## Ti₅Nb₂Au in I4/mmm
DFT (r2SCAN) results
d ln μ/d ln V of the magnetic moment μ: 3.21
bulk modulus B: 135 GPa